* a-InGaZnO₄, O atom (bonded to 2 In and 2 Zn; to 2 In and 1 Zn without the defect; 2.45 Å from the defect) at an O vacancy holding two H (charge 0; as one H on metal and a hydroxyl; the missing O was bonded to 3 In; nearest metals In at 2.0 Å, In at 2.1 Å, In at 2.3 Å, Zn at 3.0 Å and Zn at 3.2 Å): HSE06 on r²SCAN geometries (remark: such values missed their lab check; a learned potential made the glass; it may ionize in a larger cell; includes a lasting rearrangement of the glass) ¹⁷O quadrupolar coupling constant C_Q -2.43 MHz